Calculated properties

Calculations on the (100) facet of CrB-type NbB (9.8 Å film) with DFT (r2SCAN) yield a ⟨d_NN⟩ of 2.083 Å, a z_max − z_min of the slab's atomic positions of 8.033 Å and a minimum atomic pair distance r_min of 1.776 Å. With DFT (r2SCAN), we obtain for the (11-20) facet of Mg3Au2Ag2 [R-3m] (9.2 Å film) a ⟨d_NN⟩ of 2.751 Å, a z_max − z_min of the slab's atomic positions of 7.051 Å and a minimum atomic pair distance r_min of 2.672 Å. With DFT (PBEsol), we obtain for the (10-10) facet of Bi2SbTe [R-3m] (6.6 Å film) a ⟨d_NN⟩ of 2.997 Å, a z_max − z_min of the slab's atomic positions of 5.902 Å and a minimum atomic pair distance r_min of 2.881 Å. With DFT (r2SCAN), we obtain for the (11-20) facet of BaZn2Sb2 [P-3m1] (9.1 Å film) a ⟨d_NN⟩ of 2.813 Å, a z_max − z_min of the slab's atomic positions of 7.136 Å and a minimum atomic pair distance r_min of 2.626 Å.